Calculated properties

LDA on PBEsol geometries gives randomly distributed substitutional Os on Al sites in cubic AlOs [Pm-3m] (12% of Al sites or 6.1 defects per 100 total sites, initial magnetic moments parallel) (remark: relaxed without spin) a mean size of an atom's magnetic moment of 0.01 μB and a largest size of an atom's magnetic moment of 0.70 μB.

LDA on PBEsol geometries predicts that randomly distributed substitutional Si on Co sites in orthorhombic Co2Si [Pnma] (5% of Co sites or 3.1 defects per 100 total sites, initial magnetic moments parallel) (remark: any ferromagnetism of this host is weak, and may not be real) has a mean size of an atom's magnetic moment of 0.07 μB and a largest size of an atom's magnetic moment of 0.23 μB.